At the HSE06 level, AlGeNO2 (Cc) shows a calculated energy gap of 4.79 eV.
At the r2SCAN+rVV10 level, O6SSi3 (Cm) shows a mean atomic volume of 19.7 Å³/atom.
At the r2SCAN level, Ag4Cd7La (I-4) shows a ΔH_f of -0.18 eV/atom.
At the r2SCAN level, the (110) face of Fe8MnRh3 (Pmmm) shows a specific surface energy of 2.37 J/m².
According to r2SCAN, O12Y4Zr3 (P-1) has a magnetic moment per atom of 0.00 μB per atom.
According to r2SCAN, the (01-12) face of BeSSi2 (R3m) (remark: may be polar) has a specific surface energy of 1.07 J/m².
According to r2SCAN, YGa2Al2 (I4/mmm) has a mean atomic volume of 18.8 Å³/atom.
According to HSE06, O7Sc2Ti2 (C2/m) has a ΔH_f of -3.46 eV/atom.
According to r2SCAN+rVV10, CsBi(CO3)2 (P21) has a magnetic moment per atom of 0.00 μB per atom.
At the r2SCAN level, BNiTi (Cmcm) shows a magnetic moment per atom of 0.00 μB per atom.
At the r2SCAN+rVV10 level, Dy6MgSc2HfS14 (Pm) shows a signed spin polarisation of the current (majority +, minority −) of 0.00 %, an rms electron velocity at the Fermi level of 3.57 10⁵ m/s, a minimum directional plasma frequency of 0.46 eV, a ρ_0λ of 67.4 10⁻¹⁶ Ω m², a resistivity times electron mean free path along the axis where the product is smallest of 25.5 10⁻¹⁶ Ω m² and a product of bulk resistivity and mean free path along the least favourable axis of 522.4 10⁻¹⁶ Ω m².
According to strained cells' levels (r2SCAN, without spin-orbit coupling), GePbSn2Te4 (Cm) has a DP constant for holes of 4.1 eV.
According to anisotropic Eliashberg theory in r2SCAN, N3Ti3Zr (Cm) (spin-orbit: if heavy) has an anisotropic Eliashberg T_c (r2SCAN, with any spin-orbit correction) of 1.8 K.
At the r2SCAN level, B4ErW (Cmmm) (remark: 4f moments left out) shows a magnetic moment per atom of 0.00 μB per atom.
At the r2SCAN level, B2OsRu (P-6m2) shows a rigidity modulus of 215 GPa and an elastic modulus of 535 GPa.
At the r2SCAN+rVV10 level, the (0001) face of S2Sn (R-3m) shows a VBM depth below vacuum of 7.08 eV. Experiment gives S2Sn (P-3m1) an ionisation energy of 6.44 eV (single crystal, 300 K, slight surface contamination, possible band bending, XPS).
At the r2SCAN level, O2Ru (P4_2/mnm) shows a bulk modulus B of 264 GPa. Measurements on it find a bulk modulus of 270 GPa.
At the Boltzmann equation in r2SCAN level, BaCa2Ge3O9 (P-1) (temperature: 300) shows a BTE-calculated mean phonon thermal conductivity κ_ph at 300 K using the r²SCAN functional of 2.26 W/(m K), a lattice contribution to the thermal conductivity along the least conducting axis at 300 K, calculated by solving the BTE with the r²SCAN functional of 1.98 W/(m K), a κ_L,max/κ_L,min at 300 K (r2SCAN, BTE) of 1.30, a mean relative phonon linewidth at 300 K (r2SCAN) of 2.2 % and a relative coherence contribution to the lattice thermal conductivity at 300 K (BTE, r2SCAN) of 18.37 %.
According to HSE06, BaNiO3 (Pnma) has a calculated energy gap of 3.28 eV.
According to r2SCAN, of the electrons alone, at long wavelengths, GeO6Si2 (P2_12_12_1) has a double refraction of 0.011 and a refractive index of 1.543.
At the r2SCANh, of the electrons alone, at long wavelengths level, LiNbO6W (R3) shows a double refraction of 0.455 and a refractive index of 1.976.
According to r2SCAN, VBO4 (P21) has a magnetic moment per atom of 0.00 μB per atom.
At the isotropic Eliashberg theory in r2SCAN level, Heusler Ru2TiAl (Fm-3m) (spin-orbit: if heavy) shows an isotropic Eliashberg T_c (r2SCAN, SOC-corrected where applicable) of 1.8 K.
At the r2SCAN level, HoV6Sn6 (P6/mmm) shows an electron-phonon resistivity at 300 K of 86.9 μΩ·cm.
At the r2SCAN+U level, the (0001) face of NiO3Pt (R-3) shows a VBM depth below vacuum of 5.55 eV.
According to r2SCAN+rVV10, the (001) surface of Ga3Te2Se (Cmcm) has a VBM depth below vacuum of 5.33 eV.
According to r2SCAN, NNbTc (P4/nmm) has a ρ of 9.44 g cm⁻³, an E_compound − E_competing phases of 23 meV per atom, a cohesive energy of 6.70 eV/atom and a DOS at the Fermi level of 0.47 per eV per atom.
According to HSE06, O3W (Iba2) has a calculated energy gap of 3.27 eV. Measurements on O3W (phase not stated) find a band gap of 2.6 eV (direct).
According to r2SCAN+rVV10, the (10-11) face of CaSe2Si2 (P-3m1) has a specific surface energy of 0.81 J/m².
According to r2SCAN, the (01-15) face of Mg8N2Sc (P-3m1) has a work function Φ of 3.66 eV.
At the r2SCAN, from the Fermi surface level, Au6InY2 (I4/mmm) shows an average Drude plasma frequency of 5.15 eV.
At the r2SCAN level, Li3CaHf8Zr4N16 (I4/mmm) shows a bulk modulus B of 246 GPa.